Simulation summary

## Bi2SiO5 [Cmc21]
DD-r2SCANH results
computed lowest direct band-gap energy E_dir: 4.817 eV

## half-Heusler ScPtSb [F-43m], -2% biaxial strain in the (110) plane
DFT-r2SCAN results
computed lowest direct band-gap energy E_dir: 1.096 eV

## InGaBAlP4 [Pm, no. 6]
DFT-HSE06 results
computed lowest direct band-gap energy E_dir: 1.239 eV

## In2TlKCl4 [P2/m, no. 10]
DFT-HSE06 results
computed lowest direct band-gap energy E_dir: 2.698 eV

## Mg2ZnO3 [P-6m2]
DFT-PBEsol results
computed lowest direct band-gap energy E_dir: 2.342 eV

## GaIn4P3As2 [Imm2, no. 44]
DFT-r2SCAN results
computed lowest direct band-gap energy E_dir: 0.640 eV

## Al5Sb3Te3 [Pmm2]
AM05 results
computed lowest direct band-gap energy E_dir: 0.921 eV

## HgLi2S2 [I4/mmm, no. 139]
r2SCANh results
computed lowest direct band-gap energy E_dir: 1.818 eV